When YAgCu in I4mm is calculated with PET-OMAD-S (machine-learned potential), the mean atomic volume is 18.8 Å³ per atom.
We ran r2SCAN on tetragonal RbCo₂P₂ in I4/mmm, no. 139 and found that its mean atomic volume is 18.5 Å³ per atom.
We ran MACE-MPA-0 (machine-learned potential) on tetragonal Ta₁₀VMo in I4/mmm, no. 139 and found that its Hill shear modulus is 41.52 GPa, its Young's modulus (Voigt–Reuss–Hill average) is 116.8 GPa, its frequency of the highest optical mode at Γ in the computed cell is 183.4 cm⁻¹, its ΔH_mix relative to Ta₅V (P4/mmm) and Ta₅Mo (P4/mmm) is 2.654 meV/atom, its ν (Hill average) is 0.406 and its longitudinal sound velocity v_l (polycrystalline) is 4.139 km/s.
We ran optB88-vdW on monoclinic MgCd₃Te₄ in C2/m, no. 12 and found that its DOS near E_F (about ±0.2 eV) is 0.268 states/eV per atom.